{"formula": "Ag4 Cu1", "sg": "#63", "xc": "LDA", "remark": "doubtful: it includes the strain energy of another functional's geometry", "ΔEf [eV atom⁻¹]": 0.09}
{"formula": "As2 Ba5", "sg": "#15", "xc": "MS1", "remark": "doubtful: it includes the strain energy of another functional's geometry", "ΔEf [eV atom⁻¹]": -0.80}
{"formula": "B4 Bi1 K2 O12 P1", "sg": "#2", "xc": "r2SCAN", "ΔEf [eV atom⁻¹]": -2.14}
{"formula": "Co5 Rh3 Ru4", "sg": "#156", "xc": "PBEsol", "ΔEf [eV atom⁻¹]": 0.09}
{"formula": "Sr3SeTe2", "sg": "Immm", "xc": "optB88-vdW", "remark": "doubtful: it includes the strain energy of another functional's geometry", "ΔEf [eV atom⁻¹]": -2.08}
{"formula": "As2 Cd4 Cs2 K1 Rb1 Sb2", "sg": "#1", "xc": "MACE-MPA-0 (machine-learned potential)", "ΔEf [eV atom⁻¹]": -0.41}
{"formula": "Fe1 S6 Ta2", "sg": "#12", "case": "freestanding sheet, 1 layer", "xc": "rVV10", "ΔEf [eV atom⁻¹]": -0.83}
{"formula": "ScZr4Ru5", "sg": "P4/mmm", "xc": "vdW-DF-cx", "remark": "doubtful: it includes the strain energy of another functional's geometry", "ΔEf [eV atom⁻¹]": -0.67}
{"formula": "Fe4 Ge5 La4 Si3", "sg": "#8", "xc": "HSE06", "remark": "doubtful: it includes the strain energy of another functional's geometry", "ΔEf [eV atom⁻¹]": -0.30}
{"formula": "H3CdSI3", "sg": "P1", "xc": "PET-OMAD-S+D3(BJ) (machine-learned potential)", "ΔEf [eV atom⁻¹]": -0.48}
{"formula": "Au1 Cu1 Pt2", "sg": "#194", "xc": "r2SCAN", "ΔEf [eV atom⁻¹]": -0.08}
{"formula": "Cd3 Mg1 S1 Te5 Zn2", "sg": "#8", "xc": "r2SCAN", "ΔEf [eV atom⁻¹]": -0.64}